DFT results

With PET-OMAD-S (machine-learned potential), we obtain for Ti3Mo5 (Imm2, no. 44) a lowest optical-branch frequency at the BZ center (negative for an imaginary mode) of 97.55 cm⁻¹.

With RPA@r²SCAN, we obtain for SrHOCl (C2/m, no. 12) a formation enthalpy of -2.34 eV atom⁻¹.

With DFT-LDA, we obtain for AuBiOS (Cmme, no. 67) a D(E) averaged from about 0.2 eV below to about 0.2 eV above E_F of 0.043 states/eV per atom.

With rev-vdW-DF2, we obtain for GeSc4STe6 (P-3m1, no. 164) a formation enthalpy of -1.12 eV atom⁻¹.